Task: estimate the transition-state theory on rev-vdW-DF2//r²SCAN+rVV10 (no better than guessing on published processes) result for the initial uptake of tricarbonyl(2,3-dimethylbutadiene)ruthenium with no inhibitor on amorphous MoO3 with 4.1 OH per nm² (a model of molybdenum's native oxide) versus methylated amorphous SiO2 (a model of SiOCH), with 2.8 Si-CH3 and 1.4 OH per nm² (precursor at 10 Pa) (remark: this method missed its lab check on sticking probabilities; first steps on ideal surfaces, not a film's selectivity; one patch of a glass that a learned potential made; the limits are for a further step that takes 1 s or no time; the slab may have a lower form; this approach missed its lab check on selectivity; uptake on SiOCH may be too low; uptake on oxidised Mo is rough).
Answer: lower limit of log10 of the uptake rate on oxidised Mo over that on SiOCH (150 °C) 5.2, lower limit of log10 of the uptake rate on oxidised Mo over that on SiOCH (250 °C) 3.7, lower limit of log10 of the uptake rate on oxidised Mo over that on SiOCH (350 °C) 3.3, upper limit of log10 of the uptake rate on oxidised Mo over that on SiOCH (150 °C) 9.7, upper limit of log10 of the uptake rate on oxidised Mo over that on SiOCH (250 °C) 10.3 and upper limit of log10 of the uptake rate on oxidised Mo over that on SiOCH (350 °C) 9.3